Simulation summary

When rhenium replacing hafnium in monoclinic HfO2 (overall spin moment 1 μB when the defect charge is -2, 0 μB when it is -3, metastable arrangement when it is -2) is calculated with hybrid DFT (HSE06) (remark: one charge is never the lowest (negative U); such energies were too low in their lab check), the optical ionization energy (vertical) for electron detrapping from charge -3 is 1.74 eV.